HSE06 hybrid DFT run on magnesium oxide, Cu incorporated on the Mg sublattice, charge +1, spin 1, about Oh symmetry, nucleus: Mg with 6 O at 2.07 to 2.21 Å, 4.24 Å from the atom with the most spin, mean of 6 alike finished: quadrupole coupling eQVzz/h of ²⁵Mg = 4.46 MHz, field-gradient asymmetry η = 0.00, net spin on the atom (in its Voronoi cell) = 0.006 electrons, net p spin on the atom (in its PAW sphere) = 0.001 electrons, net d spin on the atom (in its PAW sphere) = 0.001 electrons